Computed values

compound	space group	case	functional	remark	result
amorphous InGaZnO4 of low density (5.53 g/cm³)	-	Ga atom (bonded to 4 O; 2.99 Å from the defect) at an O vacancy (charge +2; the missing O was bonded to 2 In and 1 Ga; nearest metals In at 2.5 Å, Ga at 3.0 Å, In at 3.0 Å, Zn at 3.1 Å and In at 3.3 Å)	HSE06 on r2SCAN geometries	such values missed their lab check; a learned potential made the glass	⁷¹Ga quadrupolar coupling constant C_Q -28.3 MHz
amorphous SiO2 with 4.1 OH per nm²	-	reaction C11H19O2* + H2 → Hthd + H* at a full inhibitor layer of 2,2,6,6-tetramethyl-3,5-heptanedione (enol) (bound by Hthd + OH* → C11H19O2* + H2O; 1.4 per nm²), 1.45 nm² cell, gas at 10 Pa	transition-state theory on r2SCAN+rVV10	this method missed its lab check on layers' densities and losses; one patch of a glass that a learned potential made; the reference surface relaxed to a lower form; the slab has a lower form	log10(k_des/s⁻¹) of the gaseous product at 250 °C 10.3; log10 of the reaction probability per surface collision at 250 °C -21.6
gas-phase dissociative electron attachment e⁻ + Ga(NEt2)2 → Ga(NEt2) + NEt2⁻	-	-	B2GP-PLYP-D3(BJ)//ωB97X-D3(BJ)	not checked against measurements	thermodynamic energy threshold E_thr at 0 K 0.41 eV
hexagonal SiC	P63mc, No. 186	mode I cleavage on (10-11), 4H phase	DFT (r2SCAN)	this method missed its lab check; may depend on the slab's thickness; leaves out plastic flow and lattice trapping	mode I critical stress intensity factor from the Griffith criterion, minimized over crack-front directions 1.79 MPa m^0.5; mode I critical stress intensity factor from the Griffith criterion, maximized over crack-front directions 1.81 MPa m^0.5
pristine (-111) facet of m-HfO2	-	one impact of a neutral 25 eV Ar atom, incident along the normal, on a line that passes 0.83 Å from O 1.0 Å below the top and 1.46 Å from Hf 1.5 Å below the top, slab at 0 K, at the moment of the greatest force on the projectile	HSE06 on r2SCAN geometries	not checked against measurements; one trajectory, not a mean	potential energy relative to the slab at rest and the projectile at infinity 14.33 eV
anatase polymorph of TiO2 with 2 O-site vacancies and substitution of 4 Ti by Al per 12 formula units	-	stress-free P1 structure, one SQS configuration, indexed on the ideal anatase cell with a ≤ b	DFT (PBEsol)	the same calculation in PBEsol on the r2SCAN+rVV10 structure missed its lab check	aa component of the electronic dielectric tensor 4.83; ε^∞_bb 4.48; ε^∞_cc 4.79
the reaction BH2Br* → BH2* + Br* on W(110)	-	-	r2SCAN+rVV10//rev-vdW-DF2	the same calculation in rev-vdW-DF2 missed its lab check	activation energy from the adsorbed reactant 0.05 eV; energy of the activated complex relative to the reactant in the gas phase -3.38 eV
the reaction CH3CH2OH* → CH3CHOH* + H* on Ru(0001) precovered with 1.3 PhEt per nm²	-	1.59 nm² cell, PhEt: ethylbenzene	RPBE//rev-vdW-DF2	any barrier to entering the layer is left out	energy of the activated complex relative to the reactant in the gas phase 1.42 eV
TiN(100) (clean surface)	-	RuO4 adsorbed on a full inhibitor layer of CF3COOH (bound by CF3COOH → C2O2F3* + ½ H2; 5.6 per nm²), 1.78 nm² supercell	rev-vdW-DF2//r2SCAN+rVV10	not checked against measurements; its electronic state is in doubt	molecular ΔE_ads (negative for binding) -0.18 eV
gas-phase reaction ZnMe(NHMe) → ZnMe + NHMe	-	-	ωB97M-V//PBE0-D3(BJ)	not checked against measurements	bond strength as the dissociation enthalpy at T = 298 K 315.6 kJ/mol; ΔGr at 298 K and 1 bar 273 kJ/mol; ΔGr at 500 K and 1 bar 242 kJ/mol; ΔGr at 700 K and 1 bar 211 kJ/mol
freestanding ZrO2 membrane with (001) faces and 6 cation layers, derived from the antipolar orthorhombic Pbca polymorph	-	indexed with a = 10.1 Å, b = 5.3 Å, c = 5.1 Å, no adsorbates	r2SCAN+rVV10	not checked against measurements	effective coordination number in cation layer 1 from the surface, averaged over both faces 4.9; effective coordination number in cation layer 2 from the surface, averaged over both faces 6.7; effective coordination number in cation layer 3 from the surface, averaged over both faces 6.8
CHCHCHC adsorbed on Si-terminated ZrSi2(021) (axes c < a < b)	-	-	optB88-vdW//rev-vdW-DF2	the same calculation in rev-vdW-DF2 missed its lab check	E_f (vs. CH4(g), H2(g)) 4.22 eV
the hcp Ru(0001) / B20 PtAl(001) junction	-	listed from the bottom up, matched at 15:4 surface cells, strained by up to 1%, each crystal's close-packed rows turned from the last one's by 7°	DFT (r2SCAN)	an idealized interface	net Bader charge per unit area of the lower Ru -1.9 e/nm²; Bader net charge per unit area, upper PtAl 1.9 e/nm²
C on Se's site in free-standing monolayer PdSe2 (pentagonal)	-	-	hybrid DFT (HSE06)	a charge is only barely stable; such values missed their lab check	(0/-) level relative to the valence band maximum 2.19 eV; (0/-) level's depth below the conduction band minimum 0.02 eV; (0/-1) transition level referenced to vacuum -3.79 eV
interfacial F in the Ir(111)/Al2O3(0001) coincidence interface (alpha polymorph of Al2O3, Al-terminated)	-	preferred site, area per solute 0.77 nm², surface cell ratio 3:1, relative rotation 30°, residual Al2O3 strain -1.1% / -1.1%	DFT (r2SCAN)	an idealized interface, with no sites tried inside the Al2O3	r_min(F–Al) measured from the solute 1.80 Å; r_min(F–Ir) measured from the solute 2.23 Å; r_min(F–O) measured from the solute 2.36 Å; QTAIM charge of the F solute -0.80 e; fluorine solute atomic volume from Voronoi analysis 14.2 Å3
H-covered Si(100)-p(2×1) with all dimers doubly occupied (one H per dimer Si)	-	Al atom (bonded to H and 3 Cl) of intact adsorbed AlCl3, at a coverage of 0.85/nm²	PBEsol ΔSCF on r2SCAN+rVV10 geometries	its lab check passed, but had no case like this; its calibration, in a metal, may not carry over	Al 2p3/2 XPS binding energy referred to the vacuum level of the surface before adsorption and calibrated to a single measured peak 79.57 eV
aqueous conversion of [Cu(CN)(H2O)3] (roughly tetrahedral, singlet, ligand bound by 1 C) to [Cu(CN)(H2O)2] (trigonal planar, singlet, ligand bound by 1 C)	-	balanced by liquid water; ligand, in any protonation state: cyanide	PBE0-D3(BJ)/SMD//B3LYP-D4 with no outer waters	not checked against measurements	ΔG⦵ at 25 °C -7.7 kJ/mol
molybdenum thermal ALD on the Mo(110) surface by alternating MoBr4 and SiH(CH3)3 pulses	-	doses: 10 Pa for 2 s then 100 Pa for 10 s, with 5 s purges	a mean-field microkinetic model on optB88-vdW//rev-vdW-DF2 (worse than guessing on published processes)	this model missed its lab check; saturation is unsure, as dense layers rebuild the surface; no growth of Mo, with solid C favoured; that may be false, as this functional puts deposition too far uphill	net GPC (Mo, 200 °C) 0.00 atoms/nm²; net GPC (Mo, 300 °C) 0.00 atoms/nm²; net GPC (Mo, 400 °C) 0.00 atoms/nm²
the gas-phase dissociative electron attachment e⁻ + BBrI2 → BI2⁻ + Br	-	-	r2SCAN-D4//ωB97X-D3(BJ)	not checked against measurements	thermodynamic energy threshold E_thr at 0 K 2.37 eV
gas-phase dissociation GeH3(iBu) → GeH3 + iBu	-	-	r2SCAN-D4//ωB97X-D3(BJ)	not checked against measurements	ΔE_diss(0 K) 2.92 eV
aniline adsorbed on amorphous Al2O3 with 7.2 OH per nm²	-	molecular adsorption, coverage 0.90 nm⁻²	HSE06-D3//r2SCAN+rVV10	not checked against measurements; one small patch, and a learned potential made the glass; the surface is metastable, as it has a lower form	E_slab+ads − E_slab − E_ads,free -1.51 eV
gas-phase dissociative electron attachment e⁻ + SeH(OiPr) → Se(OiPr)⁻ + H	-	-	B2GP-PLYP-D3(BJ)//ωB97X-D3(BJ)	not checked against measurements	thermodynamic energy threshold E_thr at 0 K 1.06 eV
AlMe3 adsorbed on amorphous Si3N4 with 4.3 NH2 and 4.3 NH per nm²	-	coverage 0.86 per nm², intact	ωB97M-V//r2SCAN+rVV10	not checked against measurements; one small patch, and a learned potential made the glass; counts from the monomer, though the vapour can be largely dimers; the surface is metastable, as it has a lower form	E_slab+ads − E_slab − E_ads,free -1.66 eV
interstitial O at the coincidence interface of Al-terminated θ-CuAl2(001) with O-terminated α-quartz SiO2(0001)	-	one solute per 1.08 nm² of interface, lattice-matched at 3:5 surface cells with a 15° twist, mismatch strain of 3.5% and -0.4% taken up by SiO2	RPBE	not checked against measurements; an idealized interface, with no sites tried inside the SiO2; the partner has distorted	energy of the solute at its most stable segregation site minus that at an interstitial site in bulk CuAl2 -0.99 eV